DFT results

cubic GaAs, Se_As-V_Ga complex, charge state 0, S = 1, approximately Cs symmetry by PBEsol on HSE06 geometries (remark: the ground state is unsure) → combined contribution of all arsenic atoms to the net spin magnetisation 1.63 electrons, combined contribution of all gallium atoms to the net spin magnetisation 0.35 electrons, combined contribution of all selenium atoms to the net spin magnetisation 0.02 electrons